crystal, theory, distance to the closest W atom at the energetically most favorable site [Å], "adatom z coordinate at its ground-state site, with the clean surface's topmost atom at z = 0 [Å]", QTAIM (Bader) charge at the minimum-energy site [e], absolute Hirshfeld spin moment of the adatom at its most stable site [Bohr magnetons]
one Al adatom on the W(110) surface biaxially compressed by 3%, r2SCAN+rVV10, 2.55, 1.99, 0.90, 0.00